DFT results

With r2SCAN on r2SCAN+rVV10 geometries, we obtain for a surface Hf atom (bonded to 7 O; 1.8 Å below the adsorbate-free surface's top heavy atom) beside intact adsorbed NbCl5 on hydroxylated monoclinic HfO2(-111), with 2.3 terminal OH and 2.3 bridging OH per nm² (coverage 0.76 per nm²) (remark: a bond of the surface opens) a Bader charge of Hf (ground state) of 2.67 e and a Bader charge of Hf (with the core hole, counting its charge) of 2.82 e.